Calculated properties

[r2SCAN+rVV10] AlDy2FrO5 (#155) (remark: 4f levels left out): computed smallest direct band-gap energy Eg,dir = 4.68 eV
[r2SCAN+rVV10] Cr2Mg2S5 (#25): mean atomic volume = 18.3 Å^3/atom
[r2SCAN, under hydrostatic pressure] NiKO2 (#12): B (hydrostatic compression) = 28 GPa
[r2SCAN+U+rVV10] CdCu2O2 (#141): ΔHf = -0.80 eV/atom
[r2SCAN+rVV10] SnHg2Cu2O5 (#166): net magnetization = 0.00 μ_B/atom
[hybrid DFT (HSE06)] TiCaSrGeO6 (#7): computed smallest direct band-gap energy Eg,dir = 4.64 eV, computed SOC-corrected band gap = 4.63 eV
[DFT (r2SCAN)] CoIr3 (I4/mmm): ΔHf = 0.00 eV/atom
[DFT (r2SCAN)] V2Mo2C3 (C2/m), (101) surface: WF = 4.27 eV